formula & symmetry & functional & calculated bandgap [eV] & observed \\
\hline
zinc silicon phosphide & Pna21, orthorhombic & HSE06 & 2.21 & ZnSiP2 (chalcopyrite, I-42d): band gap = 2.05 eV (single crystal, 298 K, approximate value) \\